Computed values

## Ga5RuMn4(111) slab in P4/m
r²SCAN results
specific surface energy: 1.36 J/m2

## Ag2ZnGeTe4 in I-4
HSE results
formation enthalpy: -0.28 eV/atom